amorphous InGaZnO4, O atom (bonded to 1 In, 1 Ga and 1 Zn; 2.93 Å from the defect) at an O vacancy (charge 0; the missing O was bonded to 3 In and 1 Zn; nearest metals In at 1.3 Å, In at 2.1 Å, Zn at 2.2 Å, In at 2.9 Å and Ga at 3.0 Å) by r2SCAN (remark: not checked against measurements; a learned potential made the glass; with the core hole its sign may differ) => initial-state ΔBE(O 1s) vs. the O mean in the defect-free film 0.29 eV, O 1s BE shift (initial state only, same atom, defective minus pristine) 0.27 eV